Crystal  Symmetry  System  Method  Computed minimum direct band gap [eV]
Cs2SeBr6  Fm-3m  +2.4% uniaxial strain along [111]  r2SCAN meta-GGA  2.338
W2Mo2S3Se5  P3m1  at 6 GPa  PBE+D3(BJ)  1.407